DFT results

r2SCAN+rVV10 predicts that Mn4AlC2As in P-6m2 (spins ferromagnetic) has a magnetization M of 1.11 Bohr magnetons per atom.